First-principles data

crystal	symmetry	system	theory	remark	result
Ga3Al3N5P	Cm	-	r²SCAN	-	unit-cell edge length a 12.13 Å; b 3.257 Å; unit-cell edge length c 7.713 Å
Ag$_5$In$_4$	P-1, no. 2	(010) surface plane, 9.1 Å film	GGA-PBEsol	-	mean density of states in a window of roughly ±0.2 eV centred on E$_F$ 0.356 states/eV per atom
CaY$_2$ZrO$_6$	R3, no. 146	Ba atom occupying an Y lattice site (site 2 of 2), 1 in 8	HSE12s	-	calculated width of the largest electronic gap close to E$_F$ 5.815 eV; calculated energy of the lowest unoccupied state relative to the highest occupied state 0.232 eV; total spin moment per cell 1 μB; maximum site-projected spin moment 0.243 μB
MnGaAlO$_4$	Cmcm, no. 63	neutral antisite Al on the Ga sublattice, 28-atom cell	LDA	not the ground state	total spin moment per cell 20 μB; maximum site-projected spin moment 4.459 μB
Mg2AgInS4	Cm	(010) surface, 6.1 Å film	r²SCAN	-	ionisation energy 5.47 eV
Ga8P3As2Sb3	P3m1	neutral Sb-on-P antisite (site 3 of 3), 48-atom cell	GGA-PBEsol	-	calculated energy of the lowest unoccupied state relative to the highest occupied state 0.000 eV
CaHg	-	(110) film, about 10 Å thick	LDA	-	mean density of states in a window of roughly ±0.2 eV centred on E$_F$ 0.754 states/eV per atom
RbFeO$_6$I	P312, no. 149	(11-20) surface plane, 7.5 Å film	r²SCAN	-	⟨d$_{NN}$⟩ 1.922 Å; height difference between the highest and lowest nuclei in the film 8.035 Å; separation of the closest pair of atoms 1.608 Å
PtIn$_2$	Fm-3m, no. 225	Rh atom occupying an In lattice site, 1 in 16	HSE	doubtful	substitution energy E$_{sub}$ 1.09 eV
Ti$_6$CN$_2$O$_3$	C2/m, no. 12	-	GGA-PBEsol	-	mean density of states in a window of roughly ±0.4 eV centred on E$_F$ 0.402 states/eV per atom; shear modulus (VRH average) 143.0 GPa; Young's modulus (Voigt–Reuss–Hill average) 360.4 GPa; Voigt-Reuss-Hill Poisson ratio ν$_{VRH}$ 0.260; polycrystalline longitudinal sound velocity 9.019 km s⁻¹; shear sound speed (polycrystalline) 5.136 km s⁻¹
Ca2Pd6Ga	C2/m	-	PET-MAD-S 1.6 (machine-learned potential)	without LO-TO splitting	highest phonon wavenumber at q = 0 (without LO–TO splitting) 280 1/cm
LiCN	Pnma	(110) surface, 10.1 Å film	GGA-PBEsol	-	conduction band minimum below the vacuum level 2.11 eV
FeCo$_4$Ge	-	(100)-oriented film, about 15 Å thick (on the ordered crystal's own axes), with Pt for the outermost Co	HSE	-	magnetic moment per atom 1.44 μB/atom
SrNiGe$_2$	R-3m, no. 166	neutral antisite Ge on the Ni sublattice, 32-atom cell	r²SCAN	-	average outward movement of the atoms coordinating the defect site 0.208 Å; maximum change in position of a host atom 0.209 Å
Pt$_7$Ag$_5$	P2/m, no. 10	(100) surface plane, 11.9 Å film	HSE12s	-	workfunction 5.15 eV
Au$_3$Ag$_2$In	P2/m, no. 10	(001) surface plane, 19.2 Å film	r²SCAN	-	⟨d$_{NN}$⟩ 2.865 Å; height difference between the highest and lowest nuclei in the film 17.87 Å; separation of the closest pair of atoms 2.838 Å
ScNiGa$_2$	Cmcm, no. 63	-	HSE	doubtful: it includes the strain energy of another functional's geometry	formation energy per atom -0.72 eV/atom
ZrSn$_2$S$_4$Se$_2$	C2/m, no. 12	two-dimensional (2D) nanosheet, 2 layers	HSE06+D3	-	cleavage energy E$_{cl}$ 0.23 J/m^2
NaBTiO$_4$	I-4, no. 82	(100) surface plane, 4.9 Å film	HSE	-	E$_{surf}$ 0.50 J/m^2
TaCoAl5	P4/mmm	Ru substituting for Co, 1 in 4	SG4	-	mean density of states in a window of roughly ±0.4 eV centred on E$_F$ 0.468 states/eV per atom
Sc$_2$Mn$_2$Ga$_2$C	C2/m, no. 12	(010) surface plane, 8.2 Å film	HSE	-	calculated bandgap energy 0.00 eV
Li$_2$UMo$_2$O$_{10}$	P-1, no. 2	F atom occupying an O lattice site (site 4 of 5), 10% F	r²SCAN50	doubtful	calculated width of the largest electronic gap close to E$_F$ 4.644 eV
La$_6$IrCoPt$_2$	R3, no. 146	neutral Pt interstitial, 30-atom cell, from the pure elements	SevenNet-l3i5 (machine-learned potential)	-	defect formation enthalpy ΔH$_f$ -2.15 eV
Sn$_5$Ge$_2$Si$_5$	P3m1, no. 156	neutral vacant Si site (site 3 of 5), 36-atom cell, from the pure elements	r²SCAN+SOC	doubtful: it includes the strain energy of another functional's geometry	defect formation enthalpy ΔH$_f$ 1.94 eV